{"compound": "monoclinic ZrO₂", "space_group": "P2₁/c", "system": "point defect C_O, charge +3, spin 1/2, on the O site with 3 Zr at a mean 2.09 Å, about C1 symmetry, nucleus: O with 4 Zr at 2.11 to 2.32 Å, 4.22 Å from the atom with the most spin", "method": "PBEsol on HSE06 geometries", "isotropic ¹⁷O HFCC [MHz]": -5.71, "¹⁷O axial hyperfine parameter b with A∥ = a + 2b [MHz]": -2.32, "CQ(¹⁷O) [MHz]": 0.63, "net spin within the atom's Voronoi cell [electrons]": 0.016}
{"compound": "non-polar orthorhombic (Pbcn) HfO2 with Zr on 50% of the cation sites, with the dopants filling adjacent cation planes in turn, normal to the polar phase's a axis", "system": "stress-free, Hf16Zr16O64 cell", "method": "PBEsol", "shortest pseudocubic lattice parameter [Å]": 4.944, "intermediate pseudocubic lattice parameter [Å]": 5.199, "long-axis lattice parameter of the pseudocubic cell [Å]": 5.699}
{"compound": "hexagonal La₂O₃", "system": "point defect Siᵢ, in the lowest form on its migration path", "method": "HSE06", "remark": "a rival form or path lies close; not checked against measurements", "relaxation volume ΔV_rel of the 0 charge state [Å³]": 32.7}
{"compound": "bare (100)-oriented germanium surface with asymmetric dimers in a primitive (2×2) pattern", "system": "O atom (bonded to 2 Ge of the surface) of reacted O2 (split into 2 × O (on Ge)), coverage 0.78 per nm²", "method": "r²SCAN+rVV10", "remark": "other products may be lower", "adsorbate–surface O–Ge bond length [Å]": 1.81, "perpendicular height above the outermost heavy atom of the adsorbate-free substrate [Å]": 0.0}
{"compound": "adsorbed HCl on Al/Ir-terminated IrAl(110)", "method": "r²SCAN+rVV10//rev-vdW-DF2", "remark": "the same calculation in rev-vdW-DF2 missed its lab check on binding energies", "harmonic free energy of adsorption at 10 Pa and 200 °C [eV]": 0.67, "harmonic free energy of adsorption at 10 Pa and 300 °C [eV]": 0.87, "harmonic free energy of adsorption at 10 Pa and 400 °C [eV]": 1.06}
{"compound": "hydroxylated monoclinic HfO2(-111), with 2.3 terminal OH and 2.3 bridging OH per nm²", "system": "C atom (in C12H30HfN3; bonded to 2 H, N and C; one of 5 alike) of the adsorbed product of the step O-H* + Hf(NEt2)4 → O-Hf(NEt2)3* + HNEt2, coverage 0.76 per nm²", "method": "r²SCAN ΔSCF on r²SCAN+rVV10 geometries", "remark": "not checked against measurements; the product may have lower forms", "core-level C 1s binding-energy shift (relative to C bonded to 2 H, N and C in gaseous Hf(NEt2)4) [eV]": -0.05, "initial-state part of the C 1s shift (relative to C bonded to 2 H, N and C in gaseous Hf(NEt2)4) [eV]": 0.72, "final-state (screening) part of the C 1s shift (relative to C bonded to 2 H, N and C in gaseous Hf(NEt2)4) [eV]": -0.77}
{"compound": "wurtzite-structure Al₀.₇₅Sc₀.₂₅N with 8.33% of its cation sites occupied by Y", "system": "(0001) film at 0% biaxial strain, one quasi-random Al32Sc12Y4N48 cell, single domain", "method": "r2SCAN", "remark": "not checked against measurements", "elastic constant C11 [GPa]": 292, "elastic constant C12 [GPa]": 146, "elastic constant C13 [GPa]": 126, "elastic constant C33 [GPa]": 225, "elastic constant C44 [GPa]": 96}
{"compound": "the reaction CH2CHCHCO* → CHCHCHCO* + H* on Rh(111)", "method": "harmonic transition-state theory on optB88-vdW//rev-vdW-DF2", "remark": "the same calculation in rev-vdW-DF2 missed its lab check on barriers", "log10 k_fwd (s⁻¹) at 200 °C": 7.1, "log10 k_fwd (s⁻¹) at 300 °C": 8.1, "log10 k_fwd (s⁻¹) at 400 °C": 8.8, "300 °C reverse rate constant per site at unit coverages, log10(k/s⁻¹)": 8.3, "log₁₀ of the surface reaction probability per collision from the gas phase at 300 °C": 0.0}